Calculated properties

We ran r2SCAN on an O vacancy with added H near the interface of GeO2 on Ge(001) (0.4 Å into the amorphous GeO2 from interface 1) (remark: one site in one model; the passivant doesn't stay bonded at the defect; this method missed its lab check) and found that its O-H bond length (charge state -1) is 0.982 Å, its harmonic O-H stretch wavenumber (charge state -1) is 3384 cm-1, its anharmonic O-H stretch wavenumber (charge state -1) is 3088 cm-1, its harmonic O-D stretch wavenumber (charge state -1) is 2464 cm-1 and its anharmonic O-D stretch wavenumber (charge state -1) is 2309 cm-1.
We ran r2SCAN on an O vacancy with added H and OH near the interface of nitrided SiO2 on the polar faces of 4H-SiC (0.9 Å into the amorphous SiO2 from interface 1, the Si face, (0001), of 4H-SiC against nitrided SiO2) (remark: one site in one model; this method missed its lab check) and found that its O-H bond length (charge state 0) is 0.962 Å, its harmonic O-H stretch wavenumber (charge state 0) is 3797 cm-1, its anharmonic O-H stretch wavenumber (charge state 0) is 3622 cm-1, its harmonic O-D stretch wavenumber (charge state 0) is 2765 cm-1 and its anharmonic O-D stretch wavenumber (charge state 0) is 2671 cm-1.
We ran r2SCAN on N on O's site with added H near the interface of amorphous Al2O3 on amorphous InGaZnO4 (0.6 Å into the amorphous InGaZnO4 from interface 2) (remark: one site in one model; the passivant doesn't stay bonded at the defect; this method missed its lab check) and found that its O-H bond length (charge state +6) is 0.969 Å, its harmonic O-H stretch wavenumber (charge state +6) is 3685 cm-1, its anharmonic O-H stretch wavenumber (charge state +6) is 3493 cm-1, its harmonic O-D stretch wavenumber (charge state +6) is 2683 cm-1 and its anharmonic O-D stretch wavenumber (charge state +6) is 2580 cm-1.
We ran r2SCAN on oxygen-vacancy–hydrogen complex near the interface of an amorphous ZrO₂ film on amorphous Al₂O₃ (0.1 Å into the amorphous Al2O3 from interface 1) (remark: one site in one model; the passivant doesn't stay bonded at the defect; this method missed its lab check) and found that its O-H bond length (charge state +3) is 0.971 Å, its harmonic O-H stretch wavenumber (charge state +3) is 3641 cm-1, its anharmonic O-H stretch wavenumber (charge state +3) is 3442 cm-1, its harmonic O-D stretch wavenumber (charge state +3) is 2651 cm-1 and its anharmonic O-D stretch wavenumber (charge state +3) is 2545 cm-1.